FeSi-type ruthenium monosilicide in No. 198, Ar in an interstitial position (Ar_{i}) by r²SCAN with HSE06 band edges (remark: an unsure finite-size correction; a lower state may be missing; spin-orbit coupling matters here, and is left out; the carriers may be the host's own; a level near a band edge may be too shallow; may be too deep; a charge may not be stable; only probably shallow; this method missed its lab check) -> transition level above valence band (+1/0) 0.59 eV, transition level below conduction band (+1/0) 0.15 eV
β-gallium(III) oxide in No. 12, Br atom occupying an O lattice site (Br_{O}), on the O site with 3 Ga neighbours at a mean 1.91 Å, net spin 1 μB at charge +2 and 0 μB at charge +1 by HISS (remark: one charge is never the lowest (negative U); this method missed its lab check) -> transition level above valence band (+2/+1) 0.74 eV, transition level below conduction band (+2/+1) 4.65 eV
Ti dissolved interstitially in a-SiCN:H with 39% H, mean over cells' lowest sites by r²SCAN+rVV10 on r²SCAN geometries (remark: not checked against measurements; the glass is a bond-switching model) -> transition level above valence band (+2/+1) 0.49 eV, transition level above valence band (+1/0) 1.94 eV
interstitial Ir in amorphous Al2SiO5, mean over cells' lowest sites by HSE06 on r²SCAN geometries (remark: not checked against measurements; a learned potential made the glass) -> transition level above valence band (+3/+2) 1.56 eV, transition level above valence band (+2/+1) 1.97 eV, transition level above valence band (+1/0) 3.12 eV, transition level above valence band (0/-1) 3.80 eV